crystal	space group	method	result
rhombohedral NaHCl2	R-3m, No. 166	r²SCAN shifted to the HSE06 gap	index of refraction at 589 nm for light polarized perpendicular to the c-axis 1.50; c-axis refractive index at 589 nm 1.75
tetragonal IrCaSr2O6	I4/m, No. 87	r²SCAN shifted to the HSE06 gap	index of refraction at 589 nm for light polarized perpendicular to the c-axis 2.74; c-axis refractive index at 589 nm 2.96
orthorhombic SnTlRbS3	Cmcm, No. 63	r²SCAN+rVV10 shifted to the HSE06 gap	RI at 589 nm (along a) 2.56; nb(589 nm) 2.62; c-axis refractive index at 589 nm 2.58
Ca3Cd4ZnO8	C2/m	r²SCAN shifted to the HSE06 gap	index of refraction at 589 nm along a principal axis tilted 14° from a 2.13; nb(589 nm) 2.13; refractive index n for 589 nm light polarised at 21° to the c axis 2.14